| formula | space group | system | theory | remark | effective mass of electrons [mₑ] | experiment |
|---|---|---|---|---|---|---|
| Ta3VO10 | Amm2 | [001]–[100] shear strain: +1.5% | DFT (r2SCAN) | doubtful | 1.74 | - |
| ScGa2In3N6 | C2/m | +1% [001] uniaxial strain | mBJ | - | 0.19 | - |
| Cu2AlGaO4 | Imm2 | +1% (001) biaxial strain | DFT (LDA) | - | 0.53 | - |
| Sc3InO6 | R3 | - | DFT (PBE) | - | 0.59 | - |
| CsHgAs3O6 | R3 | - | DFT (r2SCAN) | doubtful | 1.02 | - |
| rutile titanium dioxide | P4_2/mnm | under an applied pressure of 12 GPa | DFT (PBEsol) | doubtful | 0.79 | TiO2 (anatase, I41/amd) at ambient pressure: electron mass 1 m_e (smallest effective mass, slightly oxygen-deficient) |
| arsenic telluride | - | nanosheet | GLLB-SC | - | 0.98 | - |
| CaZn3O4 | Amm2 | - | DFT (r2SCAN) | - | 0.24 | - |
| YLuTa2O8 | P2 | - | DFT (PBEsol) | - | 2.00 | - |
| Cd4HgS5 | Imm2 | (001) in-plane biaxial strain of +3%, no out-of-plane cell relaxation | r2SCAN+rVV10 | - | 0.11 | - |
| phosphorus trioxide | Fd-3m | - | rev-vdW-DF2 | - | 2.95 | - |
| Zn3SSeTe | P3m1 | - | DFT (PBE) | - | 0.10 | - |
| Al3As2Sb | P3m1 | +0.5% (0001) biaxial strain | DFT (PBEsol) | - | 0.19 | - |
| Li5F3Cl2 | R-3m | - | rev-vdW-DF2 | - | 0.70 | - |
| K2Pb2PSb | P3m1 | - | PW91 | - | 0.27 | - |
| PbCu2S2 | I4/mmm | - | DFT (r2SCAN) | doubtful | 0.10 | - |
| Zr2GeSiO8 | Pmmm | - | DFT (LDA) | - | 0.32 | - |
| In3Ga2AlP6 | P3m1 | - | DFT (PBEsol) | - | 0.18 | - |
| Hg2SnF6 | P-31m | - | DFT (PBE) | - | 0.39 | - |
| YScIn2N4 | Cm | - | DFT (PBEsol) | - | 0.16 | - |
| Mg2Cd3HgTe6 | Cm | - | r2SCAN+D3(BJ) | - | 0.12 | - |
| LiLa2FeO6 | R-3 | +2.4% biaxial strain in the (0001) plane, other dimensions held | DFT (r2SCAN) | - | 1.66 | - |
| Ta2NbAsO10 | Amm2 | - | r2SCAN+D3(BJ) | - | 1.79 | - |
| Li2CuF4 | P2_1/c | - | PBE+U | doubtful | 5.46 | - |
| Ge4STeSe2 | Pm | -1% biaxial strain in the (001) plane | rVV10 | doubtful | 0.26 | - |
| KBiZr2O6 | Pmm2 | +3.6% uniaxial strain along [010], other dimensions held | DFT (PBE) | doubtful | 1.37 | - |
| CaTi2GeO6 | Fm-3m | under an applied pressure of 6 GPa | optB88-vdW | - | 0.55 | - |
| AsGa2BN4 | Pm | - | optB88-vdW | - | 0.42 | - |
| In8Te2Se5S | - | nanosheet, uniaxially strained in-plane by +1.5%, normal to a shortest lattice vector | PBE+D3(BJ) | - | 0.18 | - |
| InGa2Al2As5 | Cm | - | DFT (LDA) | - | 0.03 | - |
| Pb2HfTiS6 | Amm2 | - | rSCAN | - | 0.50 | - |
| thiogallate-type cadmium thioaluminate | - | - | TASK | - | 0.35 | - |